Simulation summary

trigonal Cd$_{3}$Mg$_{3}$S$_{3}$Te$_{2}$Se (10$\bar{1}$0) in P31m, trigonal, t$_{film}$ = 19.5 Å by RPBE => electron affinity 3.94 eV
rhombohedral In$_{5}$PAs$_{4}$ (11$\bar{2}$0) in R3m, rhombohedral, t$_{film}$ = 6.5 Å by GGA-PBE => electron affinity 4.38 eV
MgCdHg2Br8, sheet by GGA-PBEsol => electron affinity 4.91 eV
m-zirconia (010), t$_{film}$ = 5.2 Å by LDA => electron affinity 1.84 eV [observed: ZrO2 (phase not stated): electron affinity = 2.5 eV]
orthorhombic GaInAs$_{2}$ (100) in Pmn2$_{1}$, orthorhombic, t$_{film}$ = 8.3 Å by GGA-PBE => electron affinity 3.70 eV
monoclinic PtSnS$_{3}$Se in Pm, monoclinic, atomically thin sheet, 2 layers thick by HSE06@PBE (remark: doubtful) => electron affinity 4.97 eV
tetragonal Ga$_{3}$As$_{2}$Sb (100) in I$\bar{4}$m2, tetragonal, t$_{film}$ = 8.4 Å by BLYP => electron affinity 3.70 eV
W3S5Se, neutral S vacancy (site 5 of 5) in a sheet, 27-atom cell by HSE (remark: doubtful) => electron affinity 4.00 eV